- a Si vacancy near the interface of pseudomorphic Si on Si0.75Ge0.25(001), 2.0 Å into the Si from interface 1, at a site bonded to 4 Si: TASK (remark: one site in one model; shallow levels aren't counted; a nearby site is lower; a lower state of another sort isn't counted) stable charge state at the VBM of Si0.75Ge0.25 0.00 e, favored charge state under n-type-limit conditions, E_F = E_C of Si0.75Ge0.25 -2 e
- near-interface Si vacancy in SiO2/Si0.75Ge0.25(001) with the Si0.75Ge0.25 strained to match Si, 5.0 Å into the Si0.75Ge0.25 from interface 1, at a site bonded to 1 Ge + 3 Si: HSE06 (remark: one site in one model; shallow levels aren't counted; a nearby site is lower; a lower state of another sort isn't counted) stable charge state at the VBM of Si0.75Ge0.25 1 e, favored charge state under n-type-limit conditions, E_F = E_C of Si0.75Ge0.25 -2 e